Simulation summary

According to transition-state theory on HSE06-D3(BJ)//r2SCAN+rVV10 with a ωB97M-V cluster correction, the etch step (*Ge)2(*GeH)SiF + HF(g) → (*Ge)(*GeH)SiF2 + *GeH (HF breaking the Si-Ge back bond) on H/Si0.5Ge0.5(100)-(2×1) at a coverage of one H on each dimer atom (at the Si that starts bonded to F at 1.61, Ge at 2.38, Ge at 2.39 and Ge at 2.45 Å, whose 2.39 Å bond breaks, 1.22 nm² cell) (remark: r2SCAN+rVV10 missed its lab check on barriers; one random arrangement of the alloy) has a log10 of the forward rate per vacant site (s⁻¹) from the gas at a reactant partial pressure of 1 Torr and 25 °C of -18.5, a log10 of the forward rate per vacant site (s⁻¹) from the gas at a reactant partial pressure of 1 Torr and 250 °C of -9.2, a log10 of the forward rate per vacant site (s⁻¹) from the gas at a reactant partial pressure of 1 Torr and 600 °C of -4.2, a log₁₀[k(25 °C)/s⁻¹] for reaction from the adsorbed complex of -14.2, a log₁₀[k(250 °C)/s⁻¹] for reaction from the adsorbed complex of -2.9 and a log₁₀[k(600 °C)/s⁻¹] for reaction from the adsorbed complex of 3.1. At the HSE06-D3(BJ)//r2SCAN+rVV10 level, the reaction GaCl3 → GaCl2* + Cl* on amorphous Al2O3 with 7.2 OH per nm² (1.11 nm² cell) (remark: not checked against measurements; one patch of a glass that a learned potential made; other bonds change too; the slab has a lower form) shows a ΔE_rxn (separated reactants → adsorbed products) of -1.92 eV.